| compound | space group | case | method | remark | result |
|---|---|---|---|---|---|
| hydroxylated m-ZrO2(-111) with 4.5 × 10¹⁴ bridging OH/cm² | - | reaction MoO2Br2 → MoO2Br* + Br*, 1.33 nm² cell | HSE06-D3(BJ)//r²SCAN+rVV10 | r2SCAN+rVV10 missed its lab check on barriers; an approximate top, which may be no true saddle; an unconfirmed saddle | ΔE‡ relative to the separated reactants -2.94 eV |
| monoclinic HfO2 | P21/c | interstitial Cu, net spin 0 μB at charge +1 and 1 μB at charge 0 | HISS | one charge is never the lowest (negative U); this method missed its lab check | charge-state transition level (1+/0) referenced to the VBM 5.77 eV; charge-state transition level (1+/0) under the CBM 0.80 eV |